First-principles data

DFT (r2SCAN) run on Mn2ZnC, slab cut parallel to the (11-20) plane, about 8 Å thick (on the ordered crystal's own axes), with Cr for the outermost Mn (remark: doubtful) finished: electron work function = 4.3 eV